AlH2Cp adsorbed on Al/Ni-terminated NiAl(110) was studied in rev-vdW-DF2 (remark: some starts fell apart, so it may be short-lived), where its shortest Al-Ni distance (adsorbate Al, surface Ni) equals 2.35 Å, its shortest adsorbate-surface Al-Al bond length equals 2.84 Å, its shortest H-Ni distance (adsorbate H, surface Ni) equals 1.54 Å, its largest C-C bond length inside the adsorbate equals 1.46 Å, its largest Al-C bond length inside the adsorbate equals 2.13 Å and its largest Al-H bond length inside the adsorbate equals 1.91 Å.